{"compound": "the gas-phase dissociative ionization e⁻ + Ru(dmbd)(CO)2 → Ru(CO)2⁺ + dmbd + 2 e⁻", "system": "dmbd: 2,3-dimethylbutadiene", "method": "r2SCAN-D4//ωB97X-D3(BJ)", "remark": "not checked against measurements", "thermochemical threshold energy at 0 K [eV]": 10.45}
{"compound": "scandium-doped wurtzite GaN (33.3% of cation sites)", "system": "(0001) film at +3% biaxial strain, one quasi-random Ga32Sc16N48 cell, uniform polarization reversal through the layered hexagonal structure", "method": "HSE06 on r2SCAN+rVV10 geometries", "calculated band gap (at the transition state) [eV]": 2.96}
{"compound": "bare W(110)", "system": "reaction Mo(CO)6 → Mo(CO)6* (between the inhibitors) at a full inhibitor layer of 2,2,6,6-tetramethyl-3,5-heptanedione (enol) (bound by Hthd → C11H19O2* + ½ H2; 1.3 per nm²), 1.48 nm² cell", "method": "rev-vdW-DF2//r2SCAN+rVV10", "remark": "not checked against measurements; the top may be a constrained point on the way into the layer", "transition-state energy (relative to the separated reactants) [eV]": 0.93}
{"compound": "thermal ALD of RuAl on Al-terminated RuAl(100) from Ru(acac)2(CO)2, then AlH(CH3)2", "system": "doses: 10 Pa for 2 s then 100 Pa for 10 s, with 5 s purges, acac: acetylacetonate", "method": "a mean-field microkinetic model on r2SCAN+rVV10//rev-vdW-DF2 (worse than guessing on published processes)", "remark": "this model missed its lab check; the model has no sink for the precursor's carbon, so any that stays limits growth; some by-products' volatility is assumed; the cycles deposit an excess of the co-reactant's metal, with solid Al2O3 favoured; the co-reactant alone keeps depositing its own metal", "net Al growth per cycle (300 °C) [atoms/nm²]": 1.3, "net Ru growth per cycle (300 °C) [atoms/nm²]": 0.00, "net Al growth per cycle (400 °C) [atoms/nm²]": 140, "net Ru growth per cycle (400 °C) [atoms/nm²]": 0.00}
{"compound": "MgO", "space_group": "Fm-3m", "system": "Co on Mg's site", "method": "HSE06 hybrid DFT", "distance from the Co atom to its nearest neighbour, O (charge +2) [Å]": 1.91, "displacement of the Co atom from the lattice site (charge +2) [Å]": 0.01, "distance from the Co atom to its nearest neighbour, O (charge +1) [Å]": 1.97, "displacement of the Co atom from the lattice site (charge +1) [Å]": 0.00, "distance from the Co atom to its nearest neighbour, O (charge 0) [Å]": 2.12, "displacement of the Co atom from the lattice site (charge 0) [Å]": 0.00}
{"compound": "theta-Al2O3", "system": "Al vacancy paired with the O vacancy, charge -2, spin 1/2, on the Al site with 4 O at a mean 1.77 Å and the O site with 3 Al at a mean 1.83 Å, about Cs symmetry, nucleus: O with 3 Al at 1.75 to 1.85 Å, 1.85 Å from the atom with the most spin, mean of 2 alike", "method": "PBEsol on HSE06 geometries", "isotropic ¹⁷O hyperfine coupling a [MHz]": -37.8, "axial ¹⁷O hyperfine coupling b (A∥ = a + 2b) [MHz]": -2.98, "quadrupole coupling eQVzz/h of ¹⁷O [MHz]": 3.86, "net spin on the atom (in its Voronoi cell) [electrons]": 0.033}
{"compound": "GaN", "system": "interstitial W, charge +3, spin 1/2, about Cs symmetry, nucleus: Ga with 4 N at 1.88 to 2.10 Å and 1 Ga at 2.49 Å, 3.75 Å from the atom with the most spin, mean of 2 alike", "method": "r2SCAN on HSE06 geometries", "remark": "the isotropic part lacks core polarization; in a test radical the isotropic part was over 25% off the all-electron value", "isotropic ⁶⁹Ga hyperfine coupling a [MHz]": 33.4, "axial ⁶⁹Ga hyperfine coupling b (A∥ = a + 2b) [MHz]": 1.52}
{"compound": "4H-CSi", "system": "Sc incorporated on the Si sublattice, in its lowest form at each charge", "method": "r2SCAN meta-GGA", "remark": "not checked against measurements", "lowest principal value of the elastic dipole (positive if it expands the crystal) (charge -1, Fermi level at the valence band top) [eV]": 12.9, "middle principal value of the elastic dipole (positive if it expands the crystal) (charge -1, Fermi level at the valence band top) [eV]": 14.3, "highest principal value of the elastic dipole (positive if it expands the crystal) (charge -1, Fermi level at the valence band top) [eV]": 14.3}